Computed values

[SCAN+rVV10] Be2SnSiP4 (No. 82), (100) face, 10.5 Å thick layer (remark: doubtful: it includes the strain energy of another functional's geometry): surface energy = 1.35 J/m2
[PET-OMat-S (machine-learned potential)] LaZrNi2Ge2 (No. 164), (11-20) face, 8.3 Å thick layer: surface energy = 1.39 J/m2